DFT results

- Cs2NaCrF6 [R-3m, No. 166]: r2SCAN+U elongation of the crystal's equilibrium form 1.47, equilibrium morphology flatness 1, percentage area of the main crystallographic form in the equilibrium habit 84 %, ⟨γ⟩_Wulff 0.33 J/m2, 5 nm particle formation energy -3.087 eV per atom
- monoclinic AlNbO4 [C2/m]: G0W0 with the Bethe-Salpeter equation (from r2SCAN) lowest direct exciton energy (G0W0+BSE) 5.02 eV, calculated exciton binding energy E_b accounted for in the optical band gap 1.26 eV